## ordered Hf0.5Zr0.5O2 in #7, pair made of hydrogen at an interstitial site and substitutional lanthanum on the zirconium site, polar orthorhombic phase, Hf and Zr in alternate (001) planes, charge -1, spin 1/2, about C1 symmetry
PBEsol on HSE06 geometries results
remark: this charge is never the stable one
net spin on all the H atoms: 0.01 electrons
net spin on all the Hf atoms: 0.14 electrons
net spin on all the La atoms: 0.00 electrons
net spin on all the O atoms: 0.31 electrons
net spin on all the Zr atoms: 0.55 electrons